DFT results

Q: What does HISS give for yttrium-site vanadium in cubic yttrium sesquioxide (No. 206) (Y site with 6 O ligands, mean bond length 2.28 Å, net spin moment 0 μB when the charge is +2 and 1 μB when it is +1) (remark: the host also self-traps holes; such values missed their lab check)?
A: The vertical emission energy if radiative (hole capture at charge +1) is 0.60 eV and the vertical photoionization energy (hole release from charge +2) is 3.57 eV.

Q: What does DD-r²SCAN give for oxygen-site fluorine next to hafnium-site barium (FO–BaHf) in baddeleyite-type hafnium(IV) oxide (O site with 3 Hf ligands, mean bond length 2.08 Å, net spin moment 0 μB when the charge is +1 and 1 μB when it is 0) (remark: one charge is never the lowest (negative U); such values missed their lab check)?
A: The vertical emission energy if radiative (electron capture at charge +1) is 0.65 eV.